Q: What does r²SCAN give for Ge2Si in C2/m?
A: The B0 is 82 GPa.

Task: estimate the MACE-MPA-0 (machine-learned potential) result for ordered Ba0.5Sr0.5ZnGe in P-6m2.
Answer: B0 43 GPa